{"compound": "tetragonal SrCuO2", "system": "at 300 K", "method": "r2SCAN meta-GGA", "median mean free path of heat carriers [nm]": 14, "median group velocity v_g of the heat carriers [km s⁻¹]": 3.1, "median phonon lifetime (heat-carrying modes) [ps]": 5.4}
{"compound": "tetragonal YAgOTe", "space_group": "P4/nmm", "system": "at 300 K", "method": "r2SCAN meta-GGA", "median mean free path of heat carriers [nm]": 2.6, "median group velocity v_g of the heat carriers [km s⁻¹]": 2.2, "median phonon lifetime (heat-carrying modes) [ps]": 1.1}
{"compound": "tetragonal BaSrMnO4", "space_group": "I4mm", "system": "at 600 K", "method": "r2SCAN+U", "median mean free path of heat carriers [nm]": 17, "median group velocity v_g of the heat carriers [km s⁻¹]": 3.0, "median phonon lifetime (heat-carrying modes) [ps]": 4.4}
{"compound": "WTeO6", "space_group": "R-3", "system": "at 300 K", "method": "r2SCAN meta-GGA", "median mean free path of heat carriers [nm]": 45, "median group velocity v_g of the heat carriers [km s⁻¹]": 4.6, "median phonon lifetime (heat-carrying modes) [ps]": 10}
{"compound": "orthorhombic Ca3GaAs3", "space_group": "Pnma", "system": "at 300 K", "method": "r2SCAN meta-GGA", "median mean free path of heat carriers [nm]": 14, "median group velocity v_g of the heat carriers [km s⁻¹]": 2.2, "median phonon lifetime (heat-carrying modes) [ps]": 6.3}
{"compound": "orthorhombic MnSnSb2O8", "space_group": "Cmmm", "system": "at 300 K", "method": "r2SCAN+U", "median mean free path of heat carriers [nm]": 73, "median group velocity v_g of the heat carriers [km s⁻¹]": 3.7, "median phonon lifetime (heat-carrying modes) [ps]": 19}
{"compound": "Ba2CaP2", "space_group": "P21/c", "system": "at 300 K", "method": "r2SCAN+rVV10", "median mean free path of heat carriers [nm]": 18, "median group velocity v_g of the heat carriers [km s⁻¹]": 1.7, "median phonon lifetime (heat-carrying modes) [ps]": 9.8}
{"compound": "monoclinic Sr2Bi2O5", "space_group": "P21/m", "system": "at 600 K", "method": "r2SCAN meta-GGA", "median mean free path of heat carriers [nm]": 20, "median group velocity v_g of the heat carriers [km s⁻¹]": 1.8, "median phonon lifetime (heat-carrying modes) [ps]": 10}
{"compound": "Na2SiO3", "space_group": "Cmc21", "system": "at 600 K", "method": "r2SCAN meta-GGA", "median mean free path of heat carriers [nm]": 8.2, "median group velocity v_g of the heat carriers [km s⁻¹]": 3.5, "median phonon lifetime (heat-carrying modes) [ps]": 1.9}
{"compound": "rhombohedral Mg3In2S6", "space_group": "R3", "system": "at 300 K", "method": "r2SCAN+rVV10", "median mean free path of heat carriers [nm]": 63, "median group velocity v_g of the heat carriers [km s⁻¹]": 2.2, "median phonon lifetime (heat-carrying modes) [ps]": 31}
{"compound": "monoclinic Bi2MgPtO6", "space_group": "P21/c", "system": "at 300 K", "method": "r2SCAN meta-GGA", "median mean free path of heat carriers [nm]": 45, "median group velocity v_g of the heat carriers [km s⁻¹]": 2.3, "median phonon lifetime (heat-carrying modes) [ps]": 19}
{"compound": "hexagonal SrZrSi3O9", "space_group": "P-6c2", "system": "at 300 K", "method": "r2SCAN meta-GGA", "median mean free path of heat carriers [nm]": 21, "median group velocity v_g of the heat carriers [km s⁻¹]": 3.1, "median phonon lifetime (heat-carrying modes) [ps]": 7.0}
{"compound": "monoclinic Ca4Te2SeS", "space_group": "P2/m", "system": "at 300 K", "method": "r2SCAN+rVV10", "median mean free path of heat carriers [nm]": 68, "median group velocity v_g of the heat carriers [km s⁻¹]": 2.4, "median phonon lifetime (heat-carrying modes) [ps]": 26}
{"compound": "monoclinic Ba2Gd2Si4O13", "space_group": "C2/c", "system": "at 300 K", "method": "r2SCAN meta-GGA", "median mean free path of heat carriers [nm]": 34, "median group velocity v_g of the heat carriers [km s⁻¹]": 2.5, "median phonon lifetime (heat-carrying modes) [ps]": 13}
{"compound": "Mg2NiTa2O8", "space_group": "C2/c", "system": "at 300 K", "method": "r2SCAN+U", "median mean free path of heat carriers [nm]": 40, "median group velocity v_g of the heat carriers [km s⁻¹]": 2.8, "median phonon lifetime (heat-carrying modes) [ps]": 14}
{"compound": "orthorhombic MgPt3O6", "space_group": "Cmmm", "system": "at 600 K", "method": "r2SCAN meta-GGA", "median mean free path of heat carriers [nm]": 43, "median group velocity v_g of the heat carriers [km s⁻¹]": 3.0, "median phonon lifetime (heat-carrying modes) [ps]": 13}
{"compound": "rhombohedral Sc2CF2", "space_group": "R-3m", "system": "at 300 K", "method": "r2SCAN+rVV10", "median mean free path of heat carriers [nm]": 39, "median group velocity v_g of the heat carriers [km s⁻¹]": 4.5, "median phonon lifetime (heat-carrying modes) [ps]": 7.6}
{"compound": "Zn4TeSe3", "space_group": "P-43m", "system": "at 300 K", "method": "r2SCAN+rVV10", "median mean free path of heat carriers [nm]": 170, "median group velocity v_g of the heat carriers [km s⁻¹]": 2.2, "median phonon lifetime (heat-carrying modes) [ps]": 64}
{"compound": "hexagonal Ho3CuSiS7", "space_group": "P63", "system": "at 300 K", "method": "r2SCAN meta-GGA", "median mean free path of heat carriers [nm]": 56, "median group velocity v_g of the heat carriers [km s⁻¹]": 2.4, "median phonon lifetime (heat-carrying modes) [ps]": 15}
{"compound": "hexagonal calcium oxide", "space_group": "P63/mmc", "system": "at 600 K", "method": "r2SCAN meta-GGA", "median mean free path of heat carriers [nm]": 6.3, "median group velocity v_g of the heat carriers [km s⁻¹]": 4.2, "median phonon lifetime (heat-carrying modes) [ps]": 1.5}
{"compound": "orthorhombic chrome carbide", "system": "at 300 K", "method": "r2SCAN meta-GGA", "median mean free path of heat carriers [nm]": 38, "median group velocity v_g of the heat carriers [km s⁻¹]": 4.4, "median phonon lifetime (heat-carrying modes) [ps]": 7.6}
{"compound": "orthorhombic SrIn2Se2S2", "space_group": "Cccm", "system": "at 300 K", "method": "r2SCAN+rVV10", "median mean free path of heat carriers [nm]": 35, "median group velocity v_g of the heat carriers [km s⁻¹]": 1.9, "median phonon lifetime (heat-carrying modes) [ps]": 19}
{"compound": "GaAlCr2O6", "space_group": "R3", "system": "at 600 K", "method": "r2SCAN+U", "median mean free path of heat carriers [nm]": 34, "median group velocity v_g of the heat carriers [km s⁻¹]": 4.7, "median phonon lifetime (heat-carrying modes) [ps]": 6.2}
{"compound": "rhombohedral Rb6OBr4", "space_group": "R-3c", "system": "at 300 K", "method": "r2SCAN+rVV10", "median mean free path of heat carriers [nm]": 6.9, "median group velocity v_g of the heat carriers [km s⁻¹]": 1.4, "median phonon lifetime (heat-carrying modes) [ps]": 4.4}